According to r2SCAN+rVV10, a free-standing (100) film of 3 cation layers cut from monoclinic (P21/c) ZrO2 (bare) (remark: not checked against measurements) has an average bond distance in metal layer 1 counting from the face with the higher vacuum energy of 2.090 angstrom, an average bond distance in metal layer 2 counting from the face with the higher vacuum energy of 2.142 angstrom and an average bond distance in metal layer 3 counting from the face with the higher vacuum energy of 2.030 angstrom.

At the r2SCAN+rVV10 level, a free-standing Hf₀.₅Zr₀.₅O₂ slab (parent phase: polar orthorhombic Pca21, orientation: (010), cation layers: 6) (polar axis c, Hf and Zr in alternate planes, with 2 × (O replaced by NH) on each face per 27 Å² cell) (remark: not checked against measurements) shows a mean metal–ligand bond distance ⟨d⟩ in metal layer 1 numbered from the surface and averaged over the two faces of 2.101 angstrom, a mean metal–ligand bond distance ⟨d⟩ in metal layer 2 numbered from the surface and averaged over the two faces of 2.147 angstrom and a mean metal–ligand bond distance ⟨d⟩ in metal layer 3 numbered from the surface and averaged over the two faces of 2.144 angstrom.

According to r2SCAN+rVV10, a free-standing HfO₂ slab (parent phase: polar orthorhombic Pca21, orientation: (011), cation layers: 8) (polar axis c, at -3% biaxial strain, with 1 × (OH⁻ added on the positive face and H⁺ added on the negative face) per 35 Å² cell) (remark: not checked against measurements; it may have no barrier to the lower form; only metastable) has an average bond length in cation layer 1 from the positive polar surface of 2.059 angstrom, an average bond length in cation layer 2 from the positive polar surface of 2.098 angstrom, an average bond length in cation layer 3 from the positive polar surface of 2.114 angstrom, an average bond length in cation layer 4 from the positive polar surface of 2.110 angstrom, an average bond length in cation layer 5 from the positive polar surface of 2.110 angstrom and an average bond length in cation layer 6 from the positive polar surface of 2.110 angstrom.

At the r2SCAN+rVV10 level, a freestanding anatase-phase (I41/amd) TiO₂ nanosheet with (100) faces and 8 cation layers (2×1 cell, with 4 HCl taken up on each face per 72 Å² cell) (remark: not checked against measurements) shows a mean metal–ligand bond distance ⟨d⟩ in metal layer 1 numbered from the surface and averaged over the two faces of 2.013 angstrom, a mean metal–ligand bond distance ⟨d⟩ in metal layer 2 numbered from the surface and averaged over the two faces of 1.947 angstrom, a mean metal–ligand bond distance ⟨d⟩ in metal layer 3 numbered from the surface and averaged over the two faces of 1.947 angstrom and a mean metal–ligand bond distance ⟨d⟩ in metal layer 4 numbered from the surface and averaged over the two faces of 1.944 angstrom.